Calculated properties

Crystal & Case & Theory & Remark & Result \\
\hline
a 3-atom Rh cluster on bare CoSi2(111), ending in a Si-Co-Si trilayer & lowest form found, including any reaction with the surface & r2SCAN+rVV10 & this method missed its lab check; it reacts with the surface, and a lower structure may well be missing & island binding energy per atom with respect to well-separated adatoms (> 0 if bound) -0.78 eV; E/atom above the bulk metal -0.10 eV; per-atom atomization energy of the supported cluster, to free atoms and the bare surface 5.88 eV \\
P42/nmc-phase HfO2 whose cation sites are 6.25% Er and whose O sites are 1.56% vacant, the vacancies compensating the dopant & 0 GPa, Hf30Er2O63 quasirandom supercell, single configuration & DFT-LDA & the same calculation in r2SCAN+rVV10 missed its lab check; linear only in small fields; functionals disagree widely & ⟨ε^S⟩, static relative permittivity 42.3; minimum principal value of the static relative permittivity tensor at fixed strain 21.4; median principal value of the static relative permittivity tensor, constant strain 49.8; maximum principal static dielectric constant, strain-clamped 55.8 \\
initially bare Ni(100), after adsorbing 16.7 H per nm² & removal of one surface atom as Ni(g), 0.96 nm² cell & rev-vdW-DF2//r2SCAN+rVV10 & not checked against measurements; an upper bound; its electronic state is in doubt & removal energy of the most easily removed site found, with surface species providing any ligands 5.49 eV \\
single gas-phase pair of neutral Mo and Ba atoms & lowest state found, positive when the dipole vector (− to +) points toward Ba & scalar-relativistic r2SCAN & - & electric dipole moment at an internuclear distance of 0.8 Å 3.03 D; electric dipole moment at an internuclear distance of 0.9 Å 4.20 D; electric dipole moment at an internuclear distance of 1 Å 3.88 D; electric dipole moment at an internuclear distance of 1.1 Å 2.52 D; electric dipole moment at an internuclear distance of 1.2 Å 1.14 D; electric dipole moment at an internuclear distance of 1.3 Å 0.56 D \\